Computed values

magnesium carbide Mg$_{5}$C (space group No. 166) / r²SCAN+SOC (remark: doubtful: it includes the strain energy of another functional's geometry) / formation energy 0.24 eV atom⁻¹
Pb$_{6}$STe$_{5}$ (space group No. 12) / DFT-PBEsol / formation energy -0.39 eV atom⁻¹
Sr$_{2}$CaAu intermetallic (space group No. 99) / DFT-PBEsol / formation energy -0.37 eV atom⁻¹
BaCaCd2Ag2 (space group P-3m1) / DFT (LDA) / formation energy -0.33 eV atom⁻¹
BiGeTe$_{2}$ (space group No. 166) / MACE-MPA-0 (machine-learned potential) / formation energy -0.12 eV atom⁻¹
CaLaRu$_{2}$Sn$_{2}$ intermetallic (space group No. 99) / DFT (LDA) / formation energy -0.48 eV atom⁻¹
Zn4SiGe3N8 (space group P1) / DFT-r2SCAN / formation energy -0.49 eV atom⁻¹
cadmium mercury telluride Cd$_{4}$HgTe$_{5}$ (space group No. 160) / WC / formation energy -0.23 eV atom⁻¹
HfTiS4 (space group C2/c) / DFT-HSE06 (remark: doubtful: it includes the strain energy of another functional's geometry) / formation energy -1.57 eV atom⁻¹
Na2Te (space group P4/nmm) / DFT-r2SCAN / formation energy -1.08 eV atom⁻¹ [experiment: Na2Te (II): formation enthalpy -351.5 kJ/mol]
YCo2Ag (space group P4/mmm) / DFT-r2SCAN (remark: doubtful: it relaxed to a cell whose proportions differ from the given one's by over 8%) / formation energy 0.19 eV atom⁻¹
Al$_{2}$SeSCl$_{2}$ (space group No. 2) / BEEF-vdW / formation energy -1.33 eV atom⁻¹
HfCl$_{2}$Br$_{2}$ (space group No. 13) / rVV10 / formation energy -1.86 eV atom⁻¹
tin zinc selenide SnZnSe$_{2}$ (space group No. 59) / optPBE-vdW / formation energy -0.47 eV atom⁻¹
In2SSe2 (space group I41md) / DFT-PBEsol / formation energy -0.47 eV atom⁻¹
Mg₂BeHgZn₂Te₆ (space group C2, No. 5) / MACE-MPA-0 (machine-learned potential) / formation energy -0.53 eV atom⁻¹
In$_{3}$Al$_{2}$NP$_{4}$ (space group No. 160) / SCAN+rVV10 (remark: doubtful: it includes the strain energy of another functional's geometry) / formation energy -0.41 eV atom⁻¹
Na$_{2}$HgSiS$_{3}$Te (space group No. 8) / r²SCAN+D3(BJ)-ATM / formation energy -0.84 eV atom⁻¹
indium nickel fluoride InNiF$_{6}$ (space group No. 148) / DFT-r2SCAN / formation energy -2.33 eV atom⁻¹
cubic lutetium dihydride / DFT-HSE06 / formation energy -0.74 eV atom⁻¹ [experiment: formation enthalpy -49.5 kcal/mol (from dissociation pressures)]
magnesium zinc oxide MgZn$_{3}$O$_{4}$ (space group No. 139) / DFT (LDA) / formation energy -2.10 eV atom⁻¹
strontium hafnium nitride SrHfN$_{2}$ (space group No. 129) / r²SCAN+SOC / formation energy -1.62 eV atom⁻¹
magnesium cadmium boride Mg$_{3}$CdB$_{8}$ (space group No. 191) / RPA@r²SCAN / formation energy -0.01 eV atom⁻¹
AgCuSi (space group F-43m) / DFT-HSE06 (remark: doubtful: it includes the strain energy of another functional's geometry) / formation energy 0.28 eV atom⁻¹